Computed values

| compound | space group | method | remark | electron effective mass [m_e] |
|---|---|---|---|---|
| HfThCl8 (hafnium thorium chloride) | I-4m2, no. 119 | DFT-r2SCAN | - | 2.21 |
| Pb2Mn2S3Te | Pm, no. 6 | HISS | not the ground state; doubtful | 0.50 |